First-principles data

CaPd2Ge2 [I4/mmm, #139] was studied in LDA, where its V/N equals 17.9 Å³ per atom.
Cd4TeS3 [P-43m] was studied in PBEsol, where its V/N equals 27.0 Å³ per atom.